At the hybrid DFT (HSE06) level, orthorhombic Fe3Co2PtNi2 (Fmmm, No. 69) (remark: doubtful: the cell isn't fully relaxed) shows an atomic volume of 12.5 Å^3/atom.
According to PET-MAD-S 1.6+D3(BJ) (machine-learned potential), trigonal SrMgZnF6 (P312, No. 149) has an atomic volume of 13.8 Å^3/atom.